DFT results

Ba2CoMoO6 (Fm-3m), at 600 K | r2SCAN+U | lattice thermal conductivity (kL): 2.9 W m⁻¹ K⁻¹ | lattice thermal conductivity κ_pure of isotopically pure material: 2.9 W m⁻¹ K⁻¹ | κL at 100 nm grain size: 2.4 W m⁻¹ K⁻¹ | phonon thermal diffusivity: 1.0 mm²/s | constant-volume volumetric heat capacity ρc_v: 2.94 MJ/(m³ K) | heat-capacity-weighted phonon–phonon linewidth in per cent of frequency: 4.2
Al2SrS4 (Cccm, no. 66), temp. 300 K | r²SCAN | lattice thermal conductivity along the a axis: 8.2 W m⁻¹ K⁻¹ | κL,b: 2.4 W m⁻¹ K⁻¹ | lattice part of the thermal conductivity along c: 2.3 W m⁻¹ K⁻¹
VS (P63/mmc, no. 194), temp. 600 K | r²SCAN | lattice thermal conductivity (kL): 10 W m⁻¹ K⁻¹ | lattice thermal conductivity κ_pure of isotopically pure material: 10 W m⁻¹ K⁻¹ | κL at 100 nm grain size: 6.7 W m⁻¹ K⁻¹ | phonon thermal diffusivity: 4.0 mm²/s | constant-volume volumetric heat capacity ρc_v: 2.56 MJ/(m³ K) | heat-capacity-weighted phonon–phonon linewidth in per cent of frequency: 2.0
Sr2NdSbO6 (P21/c), at 300 K | r²SCAN | lattice thermal conductivity (kL): 2.7 W m⁻¹ K⁻¹ | lattice thermal conductivity κ_pure of isotopically pure material: 2.7 W m⁻¹ K⁻¹ | κL at 100 nm grain size: 2.0 W m⁻¹ K⁻¹ | phonon thermal diffusivity: 1.2 mm²/s | constant-volume volumetric heat capacity ρc_v: 2.29 MJ/(m³ K) | heat-capacity-weighted phonon–phonon linewidth in per cent of frequency: 3.0
CrSbSe3 (Pnma, no. 62), temp. 600 K | r2SCAN+rVV10 | lattice thermal conductivity along the a axis: 0.72 W m⁻¹ K⁻¹ | κL,b: 2.1 W m⁻¹ K⁻¹ | lattice part of the thermal conductivity along c: 0.51 W m⁻¹ K⁻¹
ZnNdAsO (P4/nmm, no. 129), temp. 600 K | r²SCAN | lattice thermal conductivity along the a axis: 3.8 W m⁻¹ K⁻¹ | κL,b: 3.8 W m⁻¹ K⁻¹ | lattice part of the thermal conductivity along c: 1.4 W m⁻¹ K⁻¹
CuAl2-type NiTa2, temp. 600 K | r²SCAN (remark: metallic, and in good metals electrons carry most of the heat; by r2SCAN, their part is 18 W/(m K) at 300 K; the lattice part leaves out scattering by electrons, so may be too high) | lattice thermal conductivity (kL): 9.3 W m⁻¹ K⁻¹ | lattice thermal conductivity κ_pure of isotopically pure material: 9.5 W m⁻¹ K⁻¹ | κL at 100 nm grain size: 6.4 W m⁻¹ K⁻¹ | phonon thermal diffusivity: 3.5 mm²/s | constant-volume volumetric heat capacity ρc_v: 2.64 MJ/(m³ K) | heat-capacity-weighted phonon–phonon linewidth in per cent of frequency: 0.89
Ca3Sb2 (P-3m1, no. 164), temp. 300 K | r2SCAN+rVV10 | lattice thermal conductivity (kL): 2.1 W m⁻¹ K⁻¹ | lattice thermal conductivity κ_pure of isotopically pure material: 2.1 W m⁻¹ K⁻¹ | κL at 100 nm grain size: 1.5 W m⁻¹ K⁻¹ | phonon thermal diffusivity: 1.8 mm²/s | constant-volume volumetric heat capacity ρc_v: 1.19 MJ/(m³ K) | heat-capacity-weighted phonon–phonon linewidth in per cent of frequency: 3.7
Co2SrO4 (P21/m, no. 11), temp. 600 K | r2SCAN+U | lattice thermal conductivity (kL): 10 W m⁻¹ K⁻¹ | lattice thermal conductivity κ_pure of isotopically pure material: 10 W m⁻¹ K⁻¹ | κL at 100 nm grain size: 7.6 W m⁻¹ K⁻¹ | phonon thermal diffusivity: 3.0 mm²/s | constant-volume volumetric heat capacity ρc_v: 3.43 MJ/(m³ K) | heat-capacity-weighted phonon–phonon linewidth in per cent of frequency: 1.5
AgVO3 (R-3), at 300 K | r²SCAN | lattice thermal conductivity along the a axis: 2.7 W m⁻¹ K⁻¹ | κL,b: 2.7 W m⁻¹ K⁻¹ | lattice part of the thermal conductivity along c: 1.6 W m⁻¹ K⁻¹
SnCdAg2Te3S (Cm, no. 8), temp. 300 K | r2SCAN+rVV10 | lattice thermal conductivity along the a axis: 0.80 W m⁻¹ K⁻¹ | κL,b: 0.71 W m⁻¹ K⁻¹ | lattice part of the thermal conductivity along c: 0.68 W m⁻¹ K⁻¹
GeRuS (Pmn21), at 300 K | r²SCAN | lattice thermal conductivity (kL): 20 W m⁻¹ K⁻¹ | lattice thermal conductivity κ_pure of isotopically pure material: 22 W m⁻¹ K⁻¹ | κL at 100 nm grain size: 11 W m⁻¹ K⁻¹ | phonon thermal diffusivity: 8.6 mm²/s | constant-volume volumetric heat capacity ρc_v: 2.29 MJ/(m³ K) | heat-capacity-weighted phonon–phonon linewidth in per cent of frequency: 0.46
Mg2ScCr3Se8 (R-3m), at 300 K | r²SCAN | lattice thermal conductivity (kL): 9.3 W m⁻¹ K⁻¹ | lattice thermal conductivity κ_pure of isotopically pure material: 9.6 W m⁻¹ K⁻¹ | κL at 100 nm grain size: 4.3 W m⁻¹ K⁻¹ | phonon thermal diffusivity: 5.5 mm²/s | constant-volume volumetric heat capacity ρc_v: 1.70 MJ/(m³ K) | heat-capacity-weighted phonon–phonon linewidth in per cent of frequency: 0.73
NiY6Si2S14 (P3, no. 143), temp. 300 K | r²SCAN | lattice thermal conductivity (kL): 1.8 W m⁻¹ K⁻¹ | lattice thermal conductivity κ_pure of isotopically pure material: 1.8 W m⁻¹ K⁻¹ | κL at 100 nm grain size: 1.3 W m⁻¹ K⁻¹ | phonon thermal diffusivity: 0.99 mm²/s | constant-volume volumetric heat capacity ρc_v: 1.79 MJ/(m³ K) | heat-capacity-weighted phonon–phonon linewidth in per cent of frequency: 2.0
Cu2HgO4 (I41/a), at 300 K | r²SCAN | lattice thermal conductivity (kL): 5.4 W m⁻¹ K⁻¹ | lattice thermal conductivity κ_pure of isotopically pure material: 5.4 W m⁻¹ K⁻¹ | κL at 100 nm grain size: 3.6 W m⁻¹ K⁻¹ | phonon thermal diffusivity: 1.9 mm²/s | constant-volume volumetric heat capacity ρc_v: 2.90 MJ/(m³ K) | heat-capacity-weighted phonon–phonon linewidth in per cent of frequency: 1.8
ScNi2SbO6 (R3, no. 146), temp. 300 K | r2SCAN+U | lattice thermal conductivity along the a axis: 14 W m⁻¹ K⁻¹ | κL,b: 14 W m⁻¹ K⁻¹ | lattice part of the thermal conductivity along c: 15 W m⁻¹ K⁻¹